Calculated properties

With Boltzmann equation in PET-MAD, on a structure that the potential relaxed and DFT didn't, we obtain for AlN (F-43m) (temperature: 300, grain: 20) an average lattice thermal conductivity at 300 K from the Boltzmann transport equation with a machine-learned potential of 291.24 W/(m K), a lattice thermal conductivity (LTC) along the highest-LTC direction, MLFF-based BTE, 300 K of 291.24 W/(m K), a lowest directional lattice thermal conductivity at 300 K from the Boltzmann transport equation with a machine-learning interatomic potential of 291.24 W/(m K), a lattice thermal conductivity anisotropy ratio κ_max/κ_min at 300 K (BTE, machine-learned potential) of 1.00, a mean lattice contribution to the thermal conductivity at 300 K with all elements monoisotopic (Boltzmann equation, machine-learnt potential) of 291.55 W/(m K) and a mode-averaged relative phonon linewidth ⟨Γ/ω⟩ (MLFF + BTE, 300 K) of 0.18 %. When AlN (wurtzite, P63mc) is measured, the thermal conductivity is 2.85 W/(cm K) (300 K, highest measured value).
With r²SCAN, we obtain for the (113) surface of Zn2Ge5N8 (P-42m) (remark: may be polar) a specific surface energy of 1.83 J m-2.
Calculations on NaCa₂Ta₂NbN₆ (#12) with r²SCAN yield a density ρ of 7.44 g/cm3, a decomposition energy ΔEd (compound minus competing phases) of 26 meV per atom and a N(EF) of 0.30 per eV per atom.
Calculations on CsInWO4BrCl (C2/m) with HSE06 yield a calculated smallest direct band-gap energy Eg,dir of 4.55 eV, a calculated Eg^SOC of 4.41 eV, a density ρ of 4.61 g/cm3 and a decomposition energy ΔEd (compound minus competing phases) of -5 meV per atom.
Calculations on Pb₄MgSe₅ (#12) with r²SCAN+rVV10 yield a density ρ of 7.60 g/cm3, a decomposition energy ΔEd (compound minus competing phases) of 29 meV per atom and an atomization energy per atom of 3.57 eV atom⁻¹.
Calculations on In₆S₇ (#59) with r²SCAN yield a formation energy per atom of -0.66 eV atom⁻¹.
Calculations on Mg6GeN2Se (Fm-3m) with r²SCAN yield an atomic volume of 15.1 A^3/atom.
With r²SCAN, we obtain for Sr₂TaO₄ (#139) an energy width ΔE of the transparent range above the lowest plasmon resonance of 2.96 eV, a width of the hyperbolic energy window of 0.24 eV, a chroma C* of 32, a lightness index L* of 38, an a* (redness/greenness) of 27 and a CIE 1976 colour parameter b* of 16.